Calculated properties

formula & case & method & remark & reaction energy (each species adsorbed separately) [eV] \\
\hline
CH3CH2I* → CH3CHI* + H* on Ir(111) precovered with 1.9 hfac nm⁻² & 1.61 nm² cell, hfac: hexafluoroacetylacetonate & RPBE//rev-vdW-DF2 & not checked against measurements & 0.56 \\